Computed values

We ran phonons alone in r2SCAN, at 300 K on MgNiAs in No. 216 and found that its electron λ_mfp (300 K, r2SCAN) is 6.4 nm.
When NaRe3O9 in No. 164 is calculated with phonons alone in r2SCAN, at 300 K, the electron λ_mfp (300 K, r2SCAN) is 20.6 nm.
When Os2AgAu2Al3 in No. 99 is calculated with phonons alone in r2SCAN, at 300 K, the electron λ_mfp (300 K, r2SCAN) is 12.9 nm.
We ran phonons alone in r2SCAN, at 300 K on MgZnGe in No. 216 and found that its electron λ_mfp (300 K, r2SCAN) is 16.2 nm.
When NaLi2CdTl2 in No. 123 is calculated with phonons alone in r2SCAN, at 300 K, the electron λ_mfp (300 K, r2SCAN) is 6.5 nm.
We ran phonons alone in r2SCAN, at 300 K on Y2AlH2 in No. 139 and found that its electron λ_mfp (300 K, r2SCAN) is 11.5 nm.
When 1H-CaAlSi is calculated with phonons alone in r2SCAN, at 300 K, the electron λ_mfp (300 K, r2SCAN) is 4.2 nm.
We ran phonons alone in r2SCAN, at 300 K on LiMgAg2 in No. 225 and found that its electron λ_mfp (300 K, r2SCAN) is 15.6 nm.
We ran phonons alone in r2SCAN, at 300 K on SrPd3H2 in No. 166 and found that its electron λ_mfp (300 K, r2SCAN) is 19.0 nm.
We ran phonons alone in r2SCAN, at 300 K on nickel disilicide in No. 225 and found that its electron λ_mfp (300 K, r2SCAN) is 14.0 nm.
When Lu2NiIr in No. 225 is calculated with phonons alone in r2SCAN, at 300 K, the electron λ_mfp (300 K, r2SCAN) is 18.0 nm.
When LaRu2Ge2 in I4/mmm is calculated with phonons alone in r2SCAN, at 300 K, the electron λ_mfp (300 K, r2SCAN) is 9.4 nm.